Calculated properties

crystal & system & method & remark & net Bader charge on the adsorbate [e] & work function change on adsorption [eV] & highest harmonic wavenumber of the adsorbate [cm-1] \\
\hline
Ru(chd)(CO)3 adsorbed on Ru(0001) precovered with 10.1 H per nm² & 1.59 nm² cell, chd: 1,3-cyclohexadiene & rev-vdW-DF2 & the search may have missed a lower arrangement of the layer & -1.31 & -0.70 & 3101 \\